Calculated properties

Crystal  Space group  System  Theory  Result
Sc6CoSb2 (0001)  P-62m  Sc3Sb2-terminated, with Sc3Co beneath  r²SCAN  WF 3.73 eV
Sc2RuIn (001)  P4/mmm  In-terminated, with Sc beneath and, on the other side, Sc-terminated, with Ru beneath  r²SCAN  averaged surface energy E_surf 1.15 J m⁻²; isotropic part of the mean tensile surface stress 1.5 N/m